compound & space group & case & method & remark & surface energy [J/m2] \\
\hline
ZnZr8N4 & I4/m & (110) surface & r2SCAN & - & 1.85 \\
GaSb2Te & P4/mmm & (0 0 1) surface plane & r2SCAN+rVV10 & - & 0.43 \\
ZnBe2Te3 & Cc & (2 2 -1) surface plane & r2SCAN & - & 0.53 \\
K4ZnBi2 & C222_1 & (0 1 1) surface plane & r2SCAN+rVV10 & - & 0.33 \\
HfSiO4 & I41/amd & (110) surface & r2SCAN & - & 1.51 \\
Mg3NiSi3 & C2/m & (0 0 1) surface plane, non-spin-polarized & r2SCAN & - & 0.72 \\
La3InTe6 & Cmc21 & (221) surface & r2SCAN+rVV10 & - & 0.50 \\
orthorhombic dicobalt phosphide & - & (1 0 1) surface plane & r2SCAN & - & 1.85 \\
BaSr2Sn3O9 & C2 & (1 0 1) surface plane & r2SCAN+rVV10 & - & 1.47 \\
Sr6Nb2O11 & P1 & (001) surface & r2SCAN & may be polar & 1.22 \\
SrPtIn & Pnma & (1 0 0) surface plane & r2SCAN+rVV10 & - & 1.05 \\
Ag2HgSiTeS3 & Cm & (0 0 1) surface plane & r2SCAN+rVV10 & may be polar & 0.92 \\
CsScTe2 & R-3m & (10-11) surface plane & r2SCAN & - & 0.29 \\
Ni6ZnSb & Fm-3m & (1 0 0) surface plane & r2SCAN & - & 1.95 \\
In4AsP3 & P-43m & (110) surface & r2SCAN & - & 0.68 \\
Sr2SiS4 & P21 & (011) surface & r2SCAN+rVV10 & - & 0.46 \\
Zn2NI & Pnma & (1 0 0) surface plane & r2SCAN+rVV10 & perhaps lowered by a distortion & 0.90 \\
SrPt2As2 & P2_1/c & (0 1 0) surface plane & r2SCAN+rVV10 & - & 0.91 \\
Na4AgF5 & Immm & (105) surface & r2SCAN & - & 0.34 \\
Ni3Ti-type TiPt3 & - & (10-10) surface plane & r2SCAN & - & 2.11 \\
pyrochlore Hg2Nb2O7 & - & (1 1 1) surface plane & r2SCAN & may be polar & 1.01 \\
Ni3Cu5 & Cmmm & (1 0 0) surface plane & r2SCAN & - & 2.07 \\
Sn2MoO6 & P2_1/c & (1 0 1) surface plane & r2SCAN & - & 0.55 \\
Na2Sr2Ag15 & R-3m & (02-21) surface plane & PBEsol & - & 0.85 \\
ErNiSn & Pnma & (2 0 1) surface plane, non-spin-polarized & r2SCAN & - & 1.35 \\
Tb5AsSe5 & C2/m & (2 0 -1) surface plane & r2SCAN & - & 0.62 \\
AgZnGaTe3 & C2221 & (201) surface & r2SCAN+rVV10 & - & 0.48 \\
ThMn2Co3 & P6/mmm & (21-30) surface plane & r2SCAN & - & 1.76 \\
AgAl5Se8 & P-42m & (0 0 1) surface plane & r2SCAN & - & 0.26 \\
Sr3Ga2O6 & R-3 & (01-12) surface & r2SCAN & - & 1.06 \\
Y3U2Ru4 & C2/m & (10-1) surface & r2SCAN & - & 1.31 \\
A15 Mo3Al & Pm-3n & (2 1 0) surface plane & r2SCAN & - & 3.03 \\